DFT results

Y6MoO12 [R-3], La incorporated on the Y sublattice (LaY), 1 in 12 | r2SCAN+D3(BJ) | substitution energy: 0.68 eV
orthorhombic CaTiO3 [Pnma], P substituting for O (5-fold site), 1 in 24 | HSE06 | calculated widest gap near the Fermi level: 1.439 eV | calculated gap between filled and empty levels: 1.439 eV | net spin moment of the cell: 1 μB | largest spin moment on one atom: 0.441 μB; vs lab value: undoped CaTiO3 (Pnma): band gap 3.5 eV (powder)